Calculated properties

We ran r²SCAN on orthorhombic Be7BAs3 [Amm2, No. 38] and found that its net magnetic moment μ is 0.00 μ_B/atom.
When triclinic Si3H7O2(OH) [P1, No. 1] is calculated with r2SCAN+D4, the net magnetic moment μ is 0.00 μ_B/atom.
We ran r²SCAN on tetragonal LuZrCN [P4/mmm, No. 123] and found that its net magnetic moment μ is 0.00 μ_B/atom.
We ran r²SCAN on PbPt2O4 [P-1] and found that its net magnetic moment μ is 0.00 μ_B/atom.